Calculated properties

According to rSCAN, Ti3ZnGa3Ge2 (space group P-62m) (remark: doubtful: it includes the strain energy of another functional's geometry) has a formation energy of -0.29 eV per atom.
At the HSE06 level, K2HgPbO4 (space group P2/m) shows a mean distance from the Hg site to its 6 nearest neighbours of 2.418 Å.
At the HSE06 level, BaZnTe2O7 (space group Ama2) shows a calculated band gap of 3.72 eV.
According to DSH+SOC, BeCdGe2As4 (space group I-4) (+1% uniaxial strain along [001]) has a calculated smallest direct gap of 0.989 eV.
According to HISS, Ca2Sn4SeS5 (space group Cmmm) has a volume of 24.6 Å³ per atom.
According to MACE-MPA-0 (machine-learned potential), B5Bi2As2Sb (space group R3m) has a bulk modulus of 110 GPa.
At the PBEsol+D3(BJ) level, AsSBr (space group P63mc) shows a volume of 22.3 Å³ per atom.
According to r²SCAN, Mg2Cd2Hg2TeS5 (space group C2) has a lowest optical phonon at the zone centre (negative if imaginary) of 18.27 cm⁻¹.
According to GGA-PBEsol, Ni5Au (space group P4/mmm) has a transverse speed of sound in a polycrystal of 2.591 km/s and an elastic Debye temperature of 382.6 K.
According to HSE06, Na2Li2Zn2SeS3 (space group Cm) (remark: doubtful) has a hole mass (harmonic mean over directions) of 0.768 m_e.
According to PET-OMAD-S (machine-learned potential), Au (space group R-3m) has an energy relative to the fcc structure of 3.59 meV/atom.
At the BLYP level, LaRu2GeP (space group I4mm) ((001) in-plane biaxial strain of +1%) shows a density of states within about 0.2 eV of the Fermi level of 0.439 states/eV per atom.
At the TASK level, SrGeS2 (space group R-3m) (remark: doubtful) shows a hole mass (harmonic mean over directions) of 0.551 m_e.
At the LDA level, Sb2AsS2 (space group C2/m) (remark: doubtful: it includes the strain energy of another functional's geometry) shows a formation energy of -0.23 eV per atom.
According to r2SCAN+D4, AgInGa4Te2S2Se4 (space group P2) has a formation energy of -0.59 eV per atom.
At the GGA-PBEsol level, Sc6CuP2 (space group P-62m) shows a net magnetic moment of 0.10 μB per atom.
According to r²SCAN, ScHfNbO6 (space group P-31c) has a calculated smallest direct gap of 3.783 eV.
According to GGA-PBEsol, tetragonal GeAs has a volume of 19.9 Å³ per atom.
At the HSE03 level, BaCaH2O2At2 (space group Cm) shows a volume of 26.0 Å³ per atom.
At the PET-OMat-S (machine-learned potential) level, LaAuZnGa2 (space group I-4m2) shows an elastic constant C44 of 39.96 GPa, a Poisson's ratio (Hill average) of 0.311, a longitudinal speed of sound in a polycrystal of 3.750 km/s, a transverse speed of sound in a polycrystal of 1.965 km/s and an elastic Debye temperature of 238.4 K.
According to HISS+SOC, L10 AuCu (space group P4/mmm) has a lowest optical phonon at the zone centre (negative if imaginary) of 132.5 cm⁻¹.
According to HSE06, V5In (space group Cmmm) has a volume of 14.3 Å³ per atom.
At the HSE06 level, YNbN2 (space group P6_3/mmc) ((0001) in-plane biaxial strain of +3%) shows a lowest optical phonon at the zone centre (negative if imaginary) of 112.6 cm⁻¹.
At the r²SCAN level, CaRh3GaGe (space group P-6m2) shows a density of states within about 0.4 eV of the Fermi level of 0.437 states/eV per atom.